isolated N atom on free-standing pristine single-layer 1H-WS2; r²SCAN+rVV10 (remark: not checked against measurements); further energy gain over its best ordinary site (at a site where it displaces an atom of the sheet, at coarser settings) 1.63 eV